Simulation summary

When an O atom (bonded to 3 In and 1 Zn at 2.00 to 2.33 Å) in amorphous indium gallium zinc oxide with an atomic ratio of In:Ga:Zn = 3:1:1 (defect-free quenched configuration #7) is calculated with r²SCAN with semicore states (remark: such values missed their lab check; a learned potential made the glass), the ¹⁷O quadrupole coupling C_Q (eQV_zz/h) is 1.14 MHz.
We ran r²SCAN on an O atom (bonded to 2 In and 1 Ga; 3.85 Å from the defect) at two interstitial H from a split H2 (charge 0; as one H on metal and a hydroxyl; the metals nearest to either H are In at 1.8 Å, Ga at 2.3 Å, In at 2.7 Å, In at 2.7 Å and In at 2.8 Å) in amorphous indium gallium oxide with an atomic In:Ga ratio of 1:1 (remark: such values missed their lab check; a learned potential made the glass; the sign means little, as η is near 1) and found that its ¹⁷O quadrupole coupling C_Q (eQV_zz/h) is -5.62 MHz and its EFG asymmetry parameter η is 0.98.
When an O atom (bonded to 4 In; 3.87 Å from the defect) at interstitial H (charge -1; as a hydroxyl; nearest metals In at 2.5 Å, In at 2.7 Å, In at 2.8 Å, In at 2.9 Å and In at 2.9 Å) in a-In₂O₃ is calculated with LAK on r²SCAN geometries (remark: such values missed their lab check; a learned potential made the glass; it may ionize in a larger cell; metals trap two of the electrons, and in HSE06 such forms are almost never as stable as charge +1; includes a lasting rearrangement of the glass), the ¹⁷O quadrupole coupling C_Q (eQV_zz/h) is -1.60 MHz.
When an O atom (bonded to 1 Ga and 3 Zn at 1.87 to 2.27 Å) in amorphous gallium zinc oxide with an atomic Ga:Zn ratio of 1:5 (defect-free quenched configuration #5) is calculated with r²SCAN with semicore states (remark: such values missed their lab check; a learned potential made the glass), the ¹⁷O quadrupole coupling C_Q (eQV_zz/h) is -3.31 MHz.
When an O atom (bonded to 2 Ga and 1 Zn; 3.57 Å from the defect) at interstitial H (charge -1; as a hydroxyl; nearest metals Ga at 2.3 Å, Zn at 2.4 Å, Ga at 2.6 Å, Ga at 3.1 Å and Zn at 3.2 Å) in amorphous Ga-Zn oxide (Ga:Zn = 5:1) is calculated with LAK on r²SCAN geometries (remark: such values missed their lab check; a learned potential made the glass; metals trap two of the electrons; the sign means little, as η is near 1), the ¹⁷O quadrupole coupling C_Q (eQV_zz/h) is 4.39 MHz.
We ran r²SCAN on an O atom (bonded to 3 In; 3.68 Å from the defect) at an O vacancy (charge +2; the missing O was bonded to 4 In; nearest metals In at 2.2 Å, In at 2.4 Å, In at 2.7 Å, In at 2.7 Å and In at 3.3 Å) in amorphous indium gallium oxide with an atomic In:Ga ratio of 3:1 (remark: such values missed their lab check; a learned potential made the glass; includes a lasting rearrangement of the glass) and found that its ¹⁷O quadrupole coupling C_Q (eQV_zz/h) is 6.06 MHz and its EFG asymmetry parameter η is 0.15.
When an O atom (bonded to 3 Ga at 1.84 to 2.08 Å) in amorphous Ga-Zn oxide (Ga:Zn = 1:2) (defect-free, quenched sample 5) is calculated with r²SCAN with semicore states (remark: such values missed their lab check; a learned potential made the glass), the ¹⁷O quadrupole coupling C_Q (eQV_zz/h) is 4.84 MHz.
We ran HSE06 on r²SCAN geometries on an O atom (bonded to 1 In and 3 Zn; 3.92 Å from the defect) at an O vacancy holding two H (charge +2; as one H on metal and a hydroxyl; the missing O was bonded to 3 In and 1 Zn; nearest metals Zn at 1.8 Å, In at 2.2 Å, In at 2.3 Å, In at 2.8 Å and In at 3.0 Å) in amorphous In-Zn oxide (In:Zn = 1:1) (remark: such values missed their lab check; a learned potential made the glass) and found that its ¹⁷O quadrupole coupling C_Q (eQV_zz/h) is -3.03 MHz.
When an O atom (bonded to 1 In and 3 Zn; 3.55 Å from the defect) at an O vacancy with one H 2.5 Å away (charge -1; as H on metal; the missing O was bonded to 1 In and 3 Zn; the metals nearest to the vacant site are Zn at 1.5 Å, Zn at 1.7 Å, In at 2.1 Å, Zn at 2.1 Å and Zn at 3.1 Å) in amorphous indium zinc oxide with an atomic In:Zn ratio of 1:3 is calculated with r²SCAN (remark: such values missed their lab check; a learned potential made the glass; it may ionize in a larger cell; metals trap two of the electrons, and in HSE06 such forms are almost never as stable as charge +1), the ¹⁷O quadrupole coupling C_Q (eQV_zz/h) is 3.48 MHz and the EFG asymmetry parameter η is 0.72.
We ran r²SCAN on an O atom (bonded to 3 In; 3.80 Å from the defect) at an O vacancy (charge 0; the missing O was bonded to 3 In; nearest metals In at 1.8 Å, In at 1.9 Å, In at 2.4 Å, Zn at 3.0 Å and In at 3.8 Å) in amorphous indium zinc oxide with an atomic In:Zn ratio of 5:1 (remark: such values missed their lab check; a learned potential made the glass) and found that its ¹⁷O quadrupole coupling C_Q (eQV_zz/h) is 2.85 MHz and its EFG asymmetry parameter η is 0.82.
We ran LAK on r²SCAN geometries on an O atom (bonded to 2 Ga and 1 Zn; 3.32 Å from the defect) at an O vacancy (charge 0; the missing O was bonded to 2 Ga and 1 Zn; nearest metals Ga at 1.5 Å, Ga at 1.6 Å, Zn at 2.7 Å, Ga at 3.0 Å and Ga at 3.5 Å) in amorphous In-Ga-Zn oxide (In:Ga:Zn = 1:4:1) (remark: such values missed their lab check; a learned potential made the glass) and found that its ¹⁷O quadrupole coupling C_Q (eQV_zz/h) is 2.89 MHz.
When an O atom (bonded to 1 In and 2 Ga at 1.84 to 2.13 Å) in amorphous indium gallium zinc oxide with an atomic ratio of In:Ga:Zn = 2:3:1 (defect-free quenched configuration #6) is calculated with LAK on r²SCAN geometries (remark: such values missed their lab check; a learned potential made the glass), the ¹⁷O quadrupole coupling C_Q (eQV_zz/h) is 5.94 MHz.